a-SiO2 surface with an areal OH density of 4.1 × 10¹⁴ cm⁻², reaction O-H* + Si3H8 → O-SiH2(SiH3)* + SiH4 (first ligand exchange), computational cell spanning 1.45 nm^2; HSE06-D3(BJ)//r2SCAN+rVV10 with a CCSD(T) cluster correction (remark: r2SCAN+rVV10 missed its lab check on barriers; one patch of a glass that a learned potential made); activation energy from the adsorbed state: 2.10 eV; relative energy of the TS (separated reactants = 0): 1.27 eV; back-reaction barrier from the surface-bound products: 2.78 eV; overall ΔE‡ including the desorption step (greatest rise from any state to any that follows it): 2.10 eV
clean vicinal Si(001)-2×1 with rebonded SB steps, reaction C2H2(g) → C2H2* (addition to dangling bonds; one C atom bonds to each site) at two neighbouring rebonded atoms at a step's foot (bare Si and bare Si), 4.73 nm² simulation cell; rev-vdW-DF2//r2SCAN+rVV10 (remark: r2SCAN+rVV10 missed its lab check on barriers; a barrierless path may exist; a higher saddle may lie on the way; a lower path may exist; a structure isn't fully relaxed; its electronic state is in doubt; the saddle may be that of another motion; the steps were kept buckled, though a level form with spins is lower in some methods; the surface has already gained unpaired spins); activation energy from the adsorbed state: 2.11 eV